First-principles data

Task: estimate the r²SCAN result for CaLa8Ir4 [I4/m].
Answer: theoretical E_g 0.00 eV

Q: What does r2SCAN+rVV10 give for TcHg8As7P8 [P1]?
A: The mean atomic volume is 23.6 Å³/atom.